With MACE-MPA-0 (machine-learned potential), we obtain for a Pb_Tl center in KTlTe2 in I4/mcm (sublattice concentration 1/8) a substitution energy of 0.06 eV. Calculations on CsBeCl3 in C2/m with GGA-PBEsol yield a theoretical largest E_g near the Fermi energy of 5.741 eV and a theoretical energy of the lowest unoccupied state relative to the highest occupied state of 5.741 eV. Calculations on SrTiF6(11-20) surface in R-3m (t_film = 14.3 Å) with r²SCAN yield a theoretical min. direct gap of 4.988 eV. With HSE, we obtain for a Fe_Cd center in rock-salt CdSe (sublattice concentration 1/16) a total spin moment per cell of 4.811 Bohr magnetons and a maximum spin magnetic moment on a single atom of 3.832 Bohr magnetons. With GGA-PBEsol, we obtain for PtNi2 in Cmcm an electronic DOS in a window of about ±0.2 eV centered on the Fermi energy of 1.494 states/eV per atom, a spin polarization near E_F of -63.02 % and a maximum spin magnetic moment on a single atom of 0.736 Bohr magnetons. Calculations on a Sb_Ga center in chalcopyrite CuGaTe2 (sublattice concentration 1/10) with LDA (remark: doubtful: it includes the strain energy of another functional's geometry) yield a substitution energy of 1.89 eV. With r2SCAN+rVV10, we obtain for RhPd4 in R-3m an atomic volume of 14.5 Å^3/atom. Calculations on a Cd_Sn center in Ta3Sn in Pm-3n (12.5% Cd-doped) with HSEsol yield an electronic DOS in a window of about ±0.4 eV centered on the Fermi energy of 0.808 states/eV per atom.